amorphous HfO₂ film with TiN(001) top and bottom electrodes, Ti atom (bonded to 5 N at 2.01 to 2.16 Å; 2.2 Å from the defect's centre; in the electrode's outer plane) at an O vacancy (2.2 Å into the amorphous HfO2 from the electrode's outer plane) in a stack
functional: PBEsol ΔSCF on r²SCAN geometries
remark: atoms' shifts narrowly missed their lab check; one small model of the interface; the stack has a lower, rebuilt form; includes a wider rearrangement of the stack; atoms move off their sites
core-level Ti 2p binding-energy shift (relative to the same atom without the defect): -0.16 eV
initial-state part of the Ti 2p shift (relative to the same atom without the defect): -0.22 eV
final-state (screening) part of the Ti 2p shift (relative to the same atom without the defect): 0.06 eV